(011) AgInSeS surface (I2$_1$2$_1$2$_1$); r²SCAN; surface energy γ 0.4 J m-2
In2Ti2O7 (C2/m), gap: HSE06, wavelength: 589, thickness: 500; r²SCAN with independent particles and HSE06's gap; polarization anisotropy of the absorption onset 0.14 eV; absorption coefficient at 589 nm 0.00 per μm; theoretical maximum solar cell efficiency for a film 500 nm thick 0.0 %; ε$_∞$ (IPA) 3.90; reciprocal dispersive power 29.5
YThN$_2$ (R-3m); r²SCAN; heat of formation -1.8 eV/atom
HgBeSe$_2$ (I-42d); r²SCAN+rVV10; heat of formation -0.6 eV/atom
Zn$_3$Te$_2$Se (Imm2), temperature: 900, bands: hse06, carriers: holes, doping: 19; phonons at Γ and the response to a field (r²SCAN+rVV10); static dielectric constant ε$_s$ (AMSET input) 10.1; effective PO phonon energy ħω_PO 27 meV
InTe$_2$ (Cmcm); HSE06; computed band gap 0.0 eV
Nb$_2$W$_3$ (I4/mmm); r²SCAN+rVV10; K$_0$ 262 GPa
Ge(SeO3)2 (P21/c); r²SCAN; heat of formation -1.1 eV/atom
LaZn$_5$ (P6/mmm); r²SCAN; lowest principal value of ρ$_e$-ph at 300 K from r2SCAN with any correction for spin-orbit interaction 22.32 μΩ-cm
PbGeO$_3$ (R-3); strained cells' levels (r²SCAN, without spin-orbit coupling); electron deformation potential 2.6 eV
Ga$_2$SbS$_4$ (P4/nnc); r²SCAN+rVV10; K$_0$ 30 GPa
BiGaO$_3$ (Pcca); DD-RSH-CAM with spin-orbit coupling; computed band gap 3.7 eV